{"formula": "ScMnNS", "sg": "P4/mmm", "xc": "r2SCAN", "net magnetic moment [μB per atom]": 1.13}
{"formula": "Ni₃Au", "sg": "P6₃/mmc, hexagonal", "case": "keeping the Ni₃In lattice", "experiment": "unstrained Ni0.75Au0.25 (alloy, Fm-3m): saturation moment per atom = 0.32 μB (quenched solid solution, from saturation magnetisation extrapolated to 0 K)", "xc": "HSEsol", "net magnetic moment [μB per atom]": 0.58}
{"formula": "TiNbCu4Al2", "sg": "P4/mmm", "case": "-1% biaxial strain in the (001) plane", "xc": "PBEsol", "remark": "doubtful", "net magnetic moment [μB per atom]": 0.07}
{"formula": "hexagonal terbium(III) oxide", "case": "+2% isotropic strain within the (0001) plane", "xc": "HSE12s", "net magnetic moment [μB per atom]": 2.40}